RbLiOsBr6 [P312] | r²SCAN+rVV10 | average Bader volume of Rb 29.4 Å³ | average Bader volume of Li 3.7 Å³ | average Bader volume of Os 15.5 Å³ | average Bader volume of Br 37.1 Å³
I-42d MgSiAs2(101) on Ima2 Sr2In2O5(100) | r²SCAN+rVV10 | separation work 1.37 J/m² | interface dipole Δ 1.24 eV
Ba5Re3O15Cl [P63cm] | r2SCAN meta-GGA | hole Fröhlich parameter αh 11.7
Sc₂Hf₃Fe₂ [C2/m] | r²SCAN + spin-orbit coupling | magnetic anisotropy constant K 0.76 MJ/m³ | magnetocrystalline energy 0.32 meV per magnetic atom